Simulation summary

Formula	Case	Functional	Remark	Result
clean Mo(110)	reaction CoCp2 → C10H9Co* + H* (by C-H scission; CoCp2 = bis(cyclopentadienyl)cobalt), 1.12 nm² cell	rev-vdW-DF2//r²SCAN+rVV10	r2SCAN+rVV10 missed its lab check on barriers; crowded by its periodic images	transition-state energy (relative to the separated reactants) -3.82 eV
clean Cu(111)	Co(CO)3(NO) adsorbed on a full inhibitor layer of aniline (bound by aniline → C6H6N* + ½ H2; 5.4 per nm²), less one molecule per cell,, 1.48 nm² cell, gas at 10 Pa	transition-state theory on rev-vdW-DF2//r²SCAN+rVV10	not checked against measurements; with estimated vibrations	log10 of the equilibrium fractional coverage by the intact molecule, ignoring reactions (250 °C) -11.3
clean Ru(0001)	reaction Hf(NMe2)4 → Hf(NMe2)3* + NMe2* (Hf(NMe2)4 = tetrakis(dimethylamido)hafnium) at a full inhibitor layer of phenol (bound by phenol → C6H5O* + ½ H2; 2.5 per nm²), less one molecule per cell,, 1.57 nm² cell, gas at 10 Pa	transition-state theory on r²SCAN+rVV10	not checked against measurements; the inhibitors move aside, over an unknown barrier; with estimated vibrations	log10 of the prefactor of the reaction from the adsorbed state in s⁻¹ (250 °C) 8.6; log10 of the rate constant of the reaction from the adsorbed state in s⁻¹ (250 °C) 3.1
amorphous HfO2 with 6.7 OH per nm²	reaction O-H* + Hf(NO3)4 → O-Hf(NO3)3* + HNO3 at a full inhibitor layer of (dimethylamino)trimethylsilane (bound by SiMe3(NMe2) + H* → SiC3H9* + C2H7N; 2.5 per nm²), 1.19 nm² cell	optB88-vdW//r²SCAN+rVV10	not checked against measurements; one patch of a glass that a learned potential made	reaction energy (from the separated reactants to the separated products) -0.80 eV
amorphous MoO3 with 4.1 OH/nm² (model of the native oxide on Mo)	reaction O-H* + MoCl5 → O-MoCl4* + HCl at a full inhibitor layer of acetic acid (bound by AcOH + OH* → C2H3O2* + H2O; 4.1 per nm²), less one molecule per cell,, 1.46 nm² cell, gas at 10 Pa	transition-state theory on rev-vdW-DF2//r²SCAN+rVV10	not checked against measurements; a structure isn't fully relaxed; from a constrained structure, not a true saddle; one patch of a glass that a learned potential made; the products lie above the transition state; the reference layer relaxed to a lower form; with estimated vibrations	log10 of the net rate per site in s⁻¹, ignoring competing reactions (250 °C) 2.4; log10 of the net rate per site in s⁻¹, ignoring competing reactions (400 °C) 2.0; log10 of the net rate per site in s⁻¹, ignoring competing reactions (550 °C) 1.6
amorphous SiO2 with 4.1 OH/nm²	reaction [C8H18O3P]* + Ru(tmm)(CO)3 → [C8H18O3P]Ru(tmm)(CO)2* + CO (Ru(tmm)(CO)3 = tricarbonyl(trimethylenemethane)ruthenium) at a full inhibitor layer of octylphosphonic acid (bound by OctPO3H2 + OH* → PC8H18O3* + H2O; 4.1 per nm²), 1.45 nm² cell	HSE06-D3(BJ)//r²SCAN+rVV10	not checked against measurements; from a constrained structure, not a true saddle; one patch of a glass that a learned potential made; the slab has a lower form	transition-state energy (relative to the separated reactants) 4.13 eV; activation barrier (from the adsorbed state) 4.68 eV
amorphous Al2O3 with 7.2 OH per nm²	reaction O-H* + SiH2Cl2 → O-SiH2Cl* + HCl, 1.11 nm² cell, gas at 10 Pa	transition-state theory on r²SCAN+rVV10	this method missed its lab check on sticking probabilities; a lower path may exist; an adduct forms first, over the path's highest saddle; includes a surface proton's move; one patch of a glass that a learned potential made; other bonds change too; the saddle covers only part of the step; the slab has a lower form	log10 of the prefactor of the reaction from the adsorbed state in s⁻¹ (250 °C) 12.7
bare TiN(100)	trimethylgallium adsorbed on a full inhibitor layer of aniline (bound by aniline → C6H6N* + ½ H2; 4.5 per nm²), 1.78 nm² cell	transition-state theory on r²SCAN+rVV10	not checked against measurements; with estimated vibrations	Arrhenius activation energy of molecular desorption (250 °C) 0.38 eV; log10 of the prefactor of molecular desorption in s⁻¹ (250 °C) 16.1; log10 of the rate constant of molecular desorption in s⁻¹ (150 °C) 11.5; log10 of the rate constant of molecular desorption in s⁻¹ (250 °C) 12.4; log10 of the rate constant of molecular desorption in s⁻¹ (350 °C) 13.0
clean W(110)	reaction MoO2(acac)2 → C10H13MoO6* + H* (by C-H scission; MoO2(acac)2 = bis(acetylacetonato)dioxomolybdenum) at a full inhibitor layer of (dimethylamino)trimethylsilane (bound by SiMe3(NMe2) → SiC5H14N* + ½ H2; 2.0 per nm²), 1.48 nm² cell	r²SCAN+rVV10	-	reacting C-H distance at the transition state 1.59 Å; reacting H-W distance at the transition state 2.02 Å; reacting C-W distance at the transition state 3.02 Å
(0001) surface of β-Si3N4 bearing 6.0 chlorine atoms and 6.0 NH groups per square nanometer	bis(cyclopentadienyl)ruthenium adsorbed, 1.50 nm² cell, gas at 10 Pa	transition-state theory on r²SCAN+rVV10	not checked against measurements	log10 of the equilibrium fractional coverage by the intact molecule, ignoring reactions (250 °C) -8.8
amorphous RuO2 film on Ru(0001) bearing 3.8 OH/nm² (model of the native oxide on Ru)	inhibitor layer of pyridine (bound by pyridine → pyridine*), 1.57 nm² cell, 0.6 molecules per nm²	transition-state theory on r²SCAN+rVV10	this method missed its lab check on layers' densities and losses; one patch of a glass that a learned potential made	log10 of the rate constant of molecular desorption in s⁻¹ (150 °C) -1.2; log10 of the rate constant of molecular desorption in s⁻¹ (250 °C) 2.4; log10 of the rate constant of molecular desorption in s⁻¹ (350 °C) 4.8; log10 of the rate constant of molecular desorption in s⁻¹ (450 °C) 6.5
bare NiSi(010) surface, indexed in Pnma with b as the shortest axis	reaction RuCp2 → Ru(C5H5)* + C5H5* (RuCp2 = bis(cyclopentadienyl)ruthenium), 1.13 nm² cell, gas at 10 Pa	transition-state theory on rev-vdW-DF2//r²SCAN+rVV10	this method missed its lab check on sticking probabilities; a higher saddle may lie on the way; a structure isn't fully relaxed; crowded by its periodic images; the adsorbed molecule has a nearly broken bond; the path was followed in a higher electronic state; the slab has a lower form	log10 of the net rate per site in s⁻¹, ignoring competing reactions (150 °C) -3.6; log10 of the net rate per site in s⁻¹, ignoring competing reactions (250 °C) -0.6; log10 of the net rate per site in s⁻¹, ignoring competing reactions (350 °C) 1.5; log10 of the net rate per site in s⁻¹, ignoring competing reactions (450 °C) 2.6